Within DFT (r2SCAN), triclinic Al₂SnIBr₅ (#1) (remark: doubtful: it includes the strain energy of another functional's geometry) is found to have an energy of mixing from Al2SnI6 and Al2SnBr6 in the R3 structure of -0.996 meV/atom.